Simulation summary

B11 TiAg (P4/nmm), -0.8% uniaxial strain along [110]; DFT (LDA) (remark: doubtful); mean Fermi velocity: 3.332 10⁵ m/s
L10 AuCu, uniaxial strain ∥ [110]: +1.6%, transverse dimensions constant; DFT-PBEsol (remark: doubtful); mean Fermi velocity: 9.237 10⁵ m/s
GaAlNSb (P3m1); DFT-HSE06 (remark: doubtful); mean Fermi velocity: 5.587 10⁵ m/s
Sr$_{2}$PtCd (R3m); DFT-HSE06 (remark: doubtful); mean Fermi velocity: 5.443 10⁵ m/s
Ti$_{3}$In (P4/mmm); DFT-r2SCAN (remark: doubtful); mean Fermi velocity: 2.471 10⁵ m/s
PdS (palladium sulfide) (P6$_{3}$/mmc), (0001) biaxial strain, ε = +2%; DFT-r2SCAN (remark: doubtful); mean Fermi velocity: 3.605 10⁵ m/s
WIrNi$_{2}$ (I4/mmm); DFT (LDA); mean Fermi velocity: 3.290 10⁵ m/s
V$_{2}$AuAl (I4/mmm); vdW-DF3-opt1 (remark: doubtful); mean Fermi velocity: 3.335 10⁵ m/s
BaSrRhGe (R3m), (0001) biaxial strain, ε = -1%; DFT-PBEsol (remark: doubtful); mean Fermi velocity: 2.022 10⁵ m/s
Sc2OsPd (P4/mmm); HSEsol (remark: doubtful); mean Fermi velocity: 5.931 10⁵ m/s
Mn$_{2}$CoPd (P4/mmm); DFT (LDA) (remark: doubtful); mean Fermi velocity: 3.178 10⁵ m/s
Hf$_{2}$InN (R$\bar{3}$m), -1% [11$\bar{2}$0] uniaxial strain; MS1 (remark: doubtful); mean Fermi velocity: 4.816 10⁵ m/s
LaGe (F-43m); BEEF-vdW (remark: doubtful); mean Fermi velocity: 3.427 10⁵ m/s
LiNbPt$_{2}$ (P4/mmm); LAK (remark: doubtful); mean Fermi velocity: 5.653 10⁵ m/s
YHfPt$_{2}$ (P4/mmm); DFT (LDA); mean Fermi velocity: 4.677 10⁵ m/s
V2WFe (Fm-3m); r2SCAN+rVV10 (remark: doubtful); mean Fermi velocity: 2.851 10⁵ m/s
CdTeSe2 (C2/m); vdW-DF3-opt2 (remark: doubtful); mean Fermi velocity: 4.118 10⁵ m/s
Ag$_{2}$AuSn (P3m1); DFT (LDA) (remark: doubtful); mean Fermi velocity: 10.81 10⁵ m/s
HfPo (Fm$\bar{3}$m); DFT-PBEsol (remark: doubtful); mean Fermi velocity: 5.249 10⁵ m/s
1T-palladium ditelluride, +0.75% [0001]/[1$\bar{1}$00] shear strain; OFR2 (remark: doubtful); mean Fermi velocity: 6.124 10⁵ m/s
PdCu$_{2}$Si (I$\bar{4}$m2); DFT-PBEsol (remark: doubtful); mean Fermi velocity: 6.936 10⁵ m/s
HfTe (P4/nmm), (001) in-plane biaxial strain of +3.6%, no out-of-plane cell relaxation; optPBE-vdW (remark: doubtful); mean Fermi velocity: 2.552 10⁵ m/s
MgSc$_{2}$Fe (P4/mmm), (001) biaxial strain, ε = +2%; DFT-r2SCAN (remark: doubtful); mean Fermi velocity: 3.239 10⁵ m/s; energy relative to the unstrained cell: 7.094 meV/atom
CaPt$_{2}$Al (P4/mmm); DFT-PBEsol (remark: doubtful); mean Fermi velocity: 4.648 10⁵ m/s